{"compound": "YPd2Sn", "space_group": "P63/mmc", "system": "(10-10) surface, 3.9 Å film", "method": "mBEEF", "work function [eV]": 3.67}
{"compound": "magnesium beryllium sulfide (MgBe2S3)", "space_group": "#9", "system": "tellurium atom occupying a sulfur lattice site (next to 2 Be), 1 of 18 replaced", "method": "DFT (PBEsol)", "computed widest gap near the Fermi level [eV]": 2.522, "computed gap between filled and empty levels [eV]": 2.522}
{"compound": "intermetallic VMoCu10", "space_group": "#12", "method": "optPBE-vdW", "remark": "doubtful: it includes the strain energy of another functional's geometry", "energy of mixing from VCu5 and MoCu5 in the Cmmm structure [meV/atom]": 9.201}
{"compound": "L12 AuCu3", "space_group": "Pm-3m", "system": "Ga substituting for Cu, 1 in 24", "method": "DFT-LDA", "remark": "doubtful", "density of states within about 0.4 eV of the Fermi level [states/eV per atom]": 0.277}
{"compound": "intermetallic Ti5Ta", "space_group": "#189", "method": "EAM (force field)", "lowest optical phonon at the zone centre (negative if imaginary) [cm⁻¹]": 92.12}
{"compound": "calcium rhodium arsenide (CaRh6As4)", "space_group": "#187", "system": "neutral hydrogen interstitial, 33-atom supercell, referenced to the pure elements", "method": "PET-OMat-S (machine-learned potential)", "formation energy [eV]": 0.62}
{"compound": "indium gallium aluminum antimonide (In3GaAl4Sb8)", "space_group": "#6", "system": "neutral antimony vacancy defect (site 3 of 8), 32-atom supercell, referenced to the pure elements", "method": "DFT (r2SCAN)", "formation energy [eV]": 2.39}
{"compound": "open-framework Si (Si24)", "system": "substitutional silver (site 2 of 3), 1 of 36 replaced", "method": "DFT (r2SCAN)", "remark": "doubtful", "net spin moment of the cell [μB]": 0.337, "largest spin moment on one atom [μB]": 0.038}
{"compound": "Cd1 Pb5 Se3 Te3", "space_group": "#25", "system": "gold atom occupying a lead lattice site (site 3 of 5), 1 of 10 replaced", "method": "PET-MAD-S 1.6 (machine-learned potential)", "substitution energy [eV]": 1.44}
{"compound": "ruthenium tungsten oxide (RuWO5)", "space_group": "#38", "system": "nitrogen atom occupying an oxygen lattice site (next to 1 Ru and 2 W), with 20% nitrogen and -0.75% equibiaxial strain parallel to (100) in the ordered crystal's frame", "method": "PBEsol+DMFT", "largest lasting moment of a d shell in the paramagnet [μB]": 0.676, "largest instantaneous moment of a d shell [μB]": 1.721}
{"compound": "S1 Se1 Te2 W2", "space_group": "#156", "system": "neutral antisite sulfur on the selenium sublattice, simulation box of 24 atoms", "method": "evGW0@r2SCAN", "computed widest gap near the Fermi level [eV]": 0.935, "computed gap between filled and empty levels [eV]": 0.935}
{"compound": "intermetallic CoPtNi2", "space_group": "#119", "system": "neutral nitrogen interstitial, simulation box of 32 atoms", "method": "hybrid DFT (HSE06)", "remark": "doubtful: the cells may be in different spin or electronic states, so their differences needn't come from the stated change", "net spin moment of the cell [μB]": 31.41, "largest spin moment on one atom [μB]": 2.353}
{"compound": "(110)-oriented intermetallic Nb2Rh3Zn surface", "space_group": "#123", "system": "t_film = 4.1 Å", "method": "DFT-LDA", "remark": "doubtful: it includes the strain energy of another functional's geometry", "surface energy [J/m2]": 2.61}
{"compound": "Nb2VMo", "space_group": "Fm-3m", "method": "hybrid DFT (HSE06)", "computed band gap [eV]": 0.00}
{"compound": "(110)-oriented intermetallic CoPt5Ni4 surface", "space_group": "#123", "system": "t_film = 3.8 Å", "method": "hybrid DFT (HSE06)", "computed band gap [eV]": 0.00}
{"compound": "As1 Au1 Te1", "space_group": "#12", "method": "DFT (PBEsol)", "density of states within about 0.2 eV of the Fermi level [states/eV per atom]": 0.309}